DFT results

Calculations on trigonal In1 O6 Sc1 Te1 [#150] (partner: Ag(001)) with r2SCAN yield a work of adhesion Wad on Ag(001) (r2SCAN) of 1.04 J/m2, a wetting ratio Wad/2γ with Ag(001) (r²SCAN) of 0.52 and an interface energy γ_int with the (001) face of silver from r²SCAN of 1.45 J/m2.
Calculations on triclinic B1 La1 N2 [#2] (partner: Ag(001)) with r2SCAN yield a work of adhesion Wad on Ag(001) (r2SCAN) of 0.76 J/m2, a wetting ratio Wad/2γ with Ag(001) (r²SCAN) of 0.38 and an interface energy γ_int with the (001) face of silver from r²SCAN of 1.31 J/m2.
Calculations on tetragonal Al1 O6 Pt1 Sb1 [#102] (partner: Ag(001)) with r2SCAN yield a work of adhesion Wad on Ag(001) (r2SCAN) of 1.36 J/m2, a wetting ratio Wad/2γ with Ag(001) (r²SCAN) of 0.68 and an interface energy γ_int with the (001) face of silver from r²SCAN of 1.45 J/m2.
Calculations on LuBN2 [R-3c] (partner: Ag(001)) with r2SCAN yield a work of adhesion Wad on Ag(001) (r2SCAN) of 0.98 J/m2.